Within DFT-HSE06, RuIrW2 in #123 is found to have a lowest ω_opt(Γ) (< 0 if imaginary) of 104.7 cm^-1.